First-principles data

According to r2SCAN on HSE06 geometries, Zn on In's site in InGaZnO4 (P2/m) (Ga and Zn ordered in rows, charge +1, spin 1, on the In site with 6 O at a mean 2.19 Å, about Cs symmetry, nucleus: Zn with 6 O at 2.05 to 2.24 Å, part of the defect, 2.09 Å from the atom with the most spin) has an eQV_zz/h (⁶⁷Zn) of 11.2 MHz and a local spin population from Voronoi analysis of 0.068 electrons.

At the harmonic transition-state theory on rev-vdW-DF2 level, the reaction MoHF4* + H* → MoF4* + H2* on the Mo(110) surface (remark: this method missed its lab check on barriers; only an estimate, as no saddle converged) shows a log₁₀(k1/s⁻¹), forward step, per site with θ = 1 for each adsorbed reactant, T = 200 °C of -6.7, a log₁₀(k1/s⁻¹), forward step, per site with θ = 1 for each adsorbed reactant, T = 300 °C of -3.3, a log₁₀(k1/s⁻¹), forward step, per site with θ = 1 for each adsorbed reactant, T = 400 °C of -1.0 and a 300 °C reverse rate constant per site at unit coverages, log10(k/s⁻¹) of 0.3.